Q: What does r2SCAN+rVV10 give for BCl3 adsorbed on bare CoSi2(111), ending in a Si-Co-Si trilayer (coverage 0.91 per nm², intact) (remark: not checked against measurements; at best metastable, as a reacted form is lower in r2SCAN+rVV10)?
A: The adsorption energy (negative if bound) is -0.66 eV.

Q: What does optB88-vdW//rev-vdW-DF2 give for cyclic CH$_2$CH$_2$CH$_2$CH$_2$CH$_2$CH$_2$CH$_2$CH$_2$ adsorbed on the Ir(111) surface (remark: the same calculation in rev-vdW-DF2 missed its lab check)?
A: The adsorption energy (negative if bound) is -0.93 eV and the formation energy (against CH4(g) and H2(g)) is 4.53 eV.

Q: What does rev-vdW-DF2//r2SCAN+rVV10 give for imidazole adsorbed on β-Si3N4(0001) with 6.0 NH2 and 6.0 NH per nm² (coverage 0.67 per nm², intact) (remark: not checked against measurements)?
A: The adsorption energy (negative if bound) is -0.52 eV.

Q: What does HSE06-D3//r2SCAN+rVV10 give for Mo(NtBu)2(NMe2)2 adsorbed on α-cristobalite SiO2(101) with 4.9 single silanols per nm² (adsorbed without dissociation, 0.61/nm²) (remark: the same calculation in r2SCAN+rVV10 missed its lab check)?
A: The adsorption energy (negative if bound) is -1.25 eV.

Q: What does ωB97M-V//r2SCAN+rVV10 give for EtSH adsorbed on amorphous Al2O3 with 7.2 F per nm² (coverage 0.90 per nm², intact) (remark: not checked against measurements; one small patch, and a learned potential made the glass; the surface is metastable, as it has a lower form; a bond of the surface opens)?
A: The adsorption energy (negative if bound) is -1.25 eV.

Q: What does rev-vdW-DF2//r2SCAN+rVV10 give for AlMe2Cl adsorbed on aminated monoclinic HfO2(001), with 3.8 bridging NH2 and 3.8 bridging OH per nm² (coverage 0.95 per nm², intact) (remark: not checked against measurements; counts from the monomer, though the vapour can be largely dimers; the surface is metastable, as it has a lower form)?
A: The adsorption energy (negative if bound) is -1.75 eV.

Task: estimate the HSE06-D3//r2SCAN+rVV10 result for adsorbed PCl$_3$ on unpassivated Ge(100) with a p(2×2) buckled-dimer reconstruction (adsorbed without dissociation, 0.78/nm²) (remark: the same calculation in r2SCAN+rVV10 missed its lab check; at best metastable, as a reacted form is lower in r2SCAN+rVV10).
Answer: adsorption energy (negative if bound) -1.09 eV

Q: What does r2SCAN+rVV10 give for pyridine adsorbed on fluorinated bixbyite In2O3(111), with 3.4 bridging F per nm² (coverage 0.56 per nm², intact) (remark: not checked against measurements)?
A: The adsorption energy (negative if bound) is -1.51 eV.

Task: estimate the r2SCAN+rVV10 result for adsorbed atomic N on an unpassivated amorphous InGaZnO$_4$ surface (0.86 adsorbates per nm²) (remark: not checked against measurements; one small patch, and a learned potential made the glass; a bond of the surface opens).
Answer: adsorption energy (negative if bound) -2.28 eV and adsorption energy (against half a free N2 molecule) 2.52 eV

Task: estimate the RPBE//rev-vdW-DF2 result for AlH2(Me-amd) adsorbed on Al-terminated θ-CuAl2(001) (Me-amd: N,N'-dimethylacetamidinate) (remark: the same calculation in rev-vdW-DF2 missed its lab check).
Answer: adsorption energy (negative if bound) -0.65 eV and formation energy (against Al(s), CH4(g), NH3(g) and H2(g)) 4.33 eV

Q: What does rev-vdW-DF2//r2SCAN+rVV10 give for adsorbed HCOOH on unpassivated Si(100) with a p(2×2) buckled-dimer reconstruction (adsorbed without dissociation, 0.85/nm²) (remark: the same calculation in r2SCAN+rVV10 missed its lab check; at best metastable, as a reacted form is lower in r2SCAN+rVV10)?
A: The adsorption energy (negative if bound) is -1.41 eV.

Q: What does r2SCAN+rVV10//rev-vdW-DF2 give for CH$_3$ on the mixed aluminum/rhodium-terminated RhAl (110) surface (remark: the same calculation in rev-vdW-DF2 missed its lab check)?
A: The adsorption energy (negative if bound) is -1.90 eV and the formation energy (against CH4(g) and H2(g)) is 0.44 eV.

Q: What does vdW-DF2 give for Hf(NEtMe)4 adsorbed on bare TiN(100) (coverage 0.56 per nm², intact) (remark: the same calculation in r2SCAN+rVV10 missed its lab check)?
A: The adsorption energy (negative if bound) is -1.50 eV.

Task: estimate the r2SCAN+rVV10 result for hexamethyldisiloxane adsorbed on bare Cu(111) (adsorbed without dissociation, 0.67/nm²) (remark: this method missed its lab check).
Answer: adsorption energy (negative if bound) -0.75 eV

Task: estimate the rev-vdW-DF2 result for adsorbed CH$_3$NHCHCH$_2$ on Rh(111) (remark: this method missed its lab check).
Answer: adsorption energy (negative if bound) -1.99 eV and formation energy (against CH4(g), NH3(g) and H2(g)) 1.61 eV

Q: What does rev-vdW-DF2//r2SCAN+rVV10 give for EtOH adsorbed on amorphous Si2N2O with 1.7 NH2, 3.4 OH and 3.4 NH per nm² (adsorbed without dissociation, 0.85/nm²) (remark: not checked against measurements; one small patch, and a learned potential made the glass; the surface is metastable, as it has a lower form)?
A: The adsorption energy (negative if bound) is -0.91 eV.